DFT results

* PdRuBr6 in C2/m: r2SCAN+rVV10 mean electron effective mass 2.70 electron masses
* Au1 Bi1 S2 in #6: r2SCAN+rVV10 mean electron effective mass 0.31 electron masses
* Cs3 H5 Pd1 in #127: r2SCAN mean electron effective mass 0.91 electron masses
* GaPOSe3 in P1: r2SCAN mean electron effective mass 1.00 electron masses
* Ba1 Mg2 N2 in #164: r2SCAN mean electron effective mass 0.55 electron masses
* Ba1 Ga1 I1 O6 in #149: r2SCAN mean electron effective mass 0.62 electron masses
* C11H14N2O4 in #4: r2SCAN+rVV10 mean electron effective mass 20.00 electron masses
* Bi1 O6 Sr1 Ta1 in #163: r2SCAN mean electron effective mass 0.68 electron masses
* C13H20O3 in #2: r2SCAN+rVV10 mean electron effective mass 14.00 electron masses
* K2NaPbF8 in P2/m: r2SCAN mean electron effective mass 13.00 electron masses
* Au1 Cs2 Mn1 S4 in #38: r2SCAN+rVV10 mean electron effective mass 0.73 electron masses
* ordered TiI1.5Br1.5 in #189: r2SCAN+U+rVV10 mean electron effective mass 5.60 electron masses
* Tl2GeF4 in Fmm2: r2SCAN mean electron effective mass 0.54 electron masses
* Li1 S2 Sc1 in #166: r2SCAN mean electron effective mass 0.62 electron masses
* Al1 Br3 Cu1 I1 in #1: r2SCAN+rVV10 mean electron effective mass 0.36 electron masses
* Ba1 Cs2 Se4 Sn2 in #12: r2SCAN+rVV10 mean electron effective mass 0.36 electron masses
* Br2 Ca2 Cu1 O2 in #139: r2SCAN+rVV10 mean electron effective mass 1.20 electron masses
* FrAgUSe3 in Cmcm: r2SCAN+rVV10 mean electron effective mass 2.60 electron masses
* Cs2Pd4U6S17 in P4/mnc: r2SCAN mean electron effective mass 3.60 electron masses
* Na1 Pa1 Rb1 S3 in #11: r2SCAN+rVV10 mean electron effective mass 13.00 electron masses
* double antiperovskite Na6OSI2: r2SCAN mean electron effective mass 0.30 electron masses
* AgGa(SeO3)2 in Pnma: r2SCAN mean electron effective mass 0.74 electron masses
* CaLuO(BO3) in Pnma: r2SCAN mean electron effective mass 0.54 electron masses
* La2 Mn1 O2 Se2 in #115: r2SCAN mean electron effective mass 0.97 electron masses
* Au1 F2 Li1 in #166: r2SCAN mean electron effective mass 1.20 electron masses
* AgAl5Te8 in C2: r2SCAN+rVV10 mean electron effective mass 0.25 electron masses
* Co1 Cu2 Gd1 O7 Ra2 in #47: r2SCAN+U mean electron effective mass 0.76 electron masses
* Al6 Ge5 in #167: r2SCAN mean electron effective mass 0.26 electron masses
* BaGa2Te4 in P4/nbm: r2SCAN+rVV10 mean electron effective mass 0.25 electron masses
* Cl8 Cs1 Mn2 Pb1 in #147: r2SCAN+U+rVV10 mean electron effective mass 1.30 electron masses
* Li3BiI6 in C2: r2SCAN+rVV10 mean electron effective mass 0.95 electron masses
* Br6 Ga2 U1 in #14: r2SCAN+U mean electron effective mass 35.00 electron masses